At the r2SCAN meta-GGA level, InAlN2 (P3m1) shows an effective mass of electrons of 0.17 mₑ.

At the DFT-LDA level, boehmite (HAlO2) (Cmc21) (+1.6% biaxial strain in (010), no Poisson relaxation) shows an effective mass of electrons of 0.42 mₑ.

According to GGA-PBE, Sc5InN6 (C2/m) has an effective mass of electrons of 0.42 mₑ.

At the rev-vdW-DF2 level, LaGe2SbTe5 (P3m1) shows an effective mass of electrons of 0.24 mₑ.